With DFT (r2SCAN), we obtain for In substituting for Zn in Ba4Au3Zn (Pmm2) (1 in 4) an energy of substitution of -0.5 eV.

Calculations on the (110) surface of Y2ZnAl (P4/mmm) (5.0 Å film) with WC yield a vacuum work function of 2.6 eV.

Calculations on Cu2HgSiTe2S2 (Fmm2) with PET-OMAD-S (machine-learned potential) yield a polycrystalline shear wave velocity of 1.819 km/s and a θD from elastic constants of 214.2 K.

With DFT (r2SCAN), we obtain for a thin film exposing the (100) face of Ca2AgIn (slab thickness ca. 10 Å, Miller indices {110} in the underlying cubic lattice, La substitution at the outermost Ca positions) (remark: doubtful) a near-Fermi-level density of states (DOS, window half-width ≈ 0.2 eV) of 0.697 states/eV per atom.

With DFT (PBEsol), we obtain for a BaLa2SnO6(0 0 1) slab (P2_1/c, No. 14) (4.4 Å slab) a calculated lowest direct bandgap of 2.142 eV.

With DFT (PBEsol), we obtain for iridium-site manganese (MnIr) in IrO2 (P4_2/mnm, No. 136) (1/8 substitution) an energy of substitution of -2.4 eV.

Calculations on indium-site tin (SnIn) (site 2 of 3) in In3GaSe4 (R3m, No. 160) (1/12 substitution) with r2SCAN+D3(BJ) (remark: doubtful: the moment doesn't fit the electron count, so bands are partly filled on this k-mesh) yield a total spin moment ms of the cell of 0.693 Bohr magnetons and a largest on-site spin moment of 0.098 Bohr magnetons.

Calculations on TaPt5 (Cmmm, No. 65) with DFT (r2SCAN) yield a near-Fermi-level density of states (DOS, window half-width ≈ 0.2 eV) of 0.694 states/eV per atom.

With hybrid DFT (HSE06), we obtain for a neutral cesium monovacancy (VCs) in Cs2TaOCl5 (I4mm, No. 107) (periodic cell with 36 atoms) a calculated maximum gap around the Fermi energy of 3.857 eV, a total spin moment ms of the cell of 1 Bohr magnetons and a largest on-site spin moment of 0.197 Bohr magnetons.

With DFT (PBEsol), we obtain for In5AlAs6 (C2, No. 5) a calculated energy of the lowest unoccupied state relative to the highest occupied state of 0.000 eV.

With r2SCAN+D3(BJ), we obtain for indium-site cadmium (CdIn) (site 4 of 5) in In5GaP2Sb4 (Pmm2, No. 25) (1/10 substitution) (remark: doubtful) a total spin moment ms of the cell of 0.111 Bohr magnetons and a largest on-site spin moment of 0.027 Bohr magnetons.

Calculations on a MgHfAs2(11-20) slab (R3m, No. 160) (9.5 Å slab) with hybrid DFT (HSE06) (remark: doubtful: it includes the strain energy of another functional's geometry) yield a surface energy γ of 1.0 J/m^2.